With r²SCAN+rVV10, we obtain for a loss peak (mostly the O-H stretch of weakly hydrogen-bonded OH bonded to two Al) in the infrared difference spectrum (after less before, reacting groups only, field normal to the surface, 20 cm-1 line width) of the step O-SiMe3* + TiCl4 → O-TiCl3* + SiMe3Cl (earlier: SiMe3(NMe2) binds at O-H and loses NMe2 as HNMe2) on hydroxylated α-Al2O3(0001), with 15.3 bridging OH per nm² (1.4 nm² cell) (remark: not checked against measurements; the product may have lower forms) an infrared intensity lost (per cell, as that of one line of the same height) of 58 km/mol.